Calculated properties

formula  case  functional  electron affinity [eV]
cuprite-type silver oxide(111) surface  film thickness 8.1 Å  r²SCAN  4.4